HISS run on regular Ga-O bond near the interface of amorphous Al2O3 on β-Ga2O3(-201), 1.8 Å into the β-Ga2O3 from interface 1, total charge 0, reaction: Ga-O + H2 → Ga-H + H-O (remark: one path at one site in one model; not checked against measurements) finished: energy of the transition state with respect to the neutral site plus free H2 = 3.35 eV
HSE06 hybrid DFT run on V_O near the interface of an amorphous Al2O3 layer on bixbyite In2O3(001), 7.2 Å into the bixbyite In2O3 from interface 2, total charge 0, reaction: the O vacancy + H2 → 2 H on its cations (remark: one path at one site in one model; an end point may not be fully relaxed; not checked against measurements) finished: energy of the transition state with respect to the neutral site plus free H2 = 1.85 eV, energy of the reaction-path end point relative to the neutral site and H2 at infinite separation = 0.47 eV
RPBE run on O vacancy near the interface of monoclinic HfO2 with its (001) face on amorphous SiO2, 6.0 Å into the amorphous SiO2 from interface 1, total charge 0, reaction: Si-Si + H2 → Si-H + H-Si (remark: one path at one site in one model; an end point may not be fully relaxed; not checked against measurements) finished: energy of the transition state with respect to the neutral site plus free H2 = 2.80 eV, energy of the reaction-path end point relative to the neutral site and H2 at infinite separation = 0.41 eV
RPBE run on oxygen vacancy near the a-HfO2/a-InGaZnO4 interface, 0.5 Å into the amorphous InGaZnO4 from interface 2, total charge 0, reaction: the O vacancy + H2 → 2 H on its cations (remark: one path at one site in one model; the H2 is bound to the site; not checked against measurements) finished: energy of the transition state with respect to the neutral site plus free H2 = 1.76 eV, energy of the reaction-path end point relative to the neutral site and H2 at infinite separation = 1.36 eV
HISS run on V_O near the a-SiO2/a-InGaZnO4 interface, model 2, 6.4 Å into the amorphous InGaZnO4 from interface 2, total charge 0, reaction: the O vacancy + H2 → 2 H on its cations (remark: one path at one site in one model; an end point may not be fully relaxed; more than one step, with one saddle converged; not checked against measurements) finished: energy of the transition state with respect to the neutral site plus free H2 = 1.44 eV